[transition-state theory on r²SCAN+rVV10] amine-functionalized monoclinic HfO2(001) bearing 3.8 bridging NH2 and 3.8 bridging OH groups per square nanometer, HfCl4 adsorbed on a full inhibitor layer of aniline (bound by aniline + NH2* → C6H6N* + NH3; 3.8 per nm²), less one molecule per cell,, 1.06 nm² cell (remark: not checked against measurements; the slab has a lower form; with estimated vibrations): k_B T² d ln k_des/dT for molecular desorption at 250 °C = 1.97 eV, log10 of the prefactor of molecular desorption in s⁻¹ at 250 °C = 18.3, lg(k_des/s⁻¹), molecular desorption, T = 150 °C = -5.2, lg(k_des/s⁻¹), molecular desorption, T = 250 °C = -0.7, lg(k_des/s⁻¹), molecular desorption, T = 350 °C = 2.3